Compound; Symmetry; Functional; max. atomic moment [μ_B]; Magnetisation μ_0M [T]; Absolute value of the spin polarization at E_F [%]; Energy of the lowest non-ferromagnetic order relative to the ferromagnetic state [meV per magnetic atom]
monoclinic Np2Tc3Si4; P21/c; r2SCAN; 3.40; 0.53; 40; 5